Simulation summary

third transition state in the aqueous cleavage of the Hf-O bond of HfF3-OSi(OH)3 (a cluster model of a silicate of Hf) by HF, 3 further explicit waters, etchant at 1 mol/L, a path on which the metal first binds the new group; at this point: Hf-O breaks by B3LYP-D4/C-PCM => Hf-O bond distance (bond to the leaving group) 2.810 Å, imaginary frequency magnitude 108 cm-1